According to WC, orthorhombic HfMoSi in Ima2 has a density of states N(E) averaged over approximately EF ± 0.2 eV of 0.562 states/eV per atom.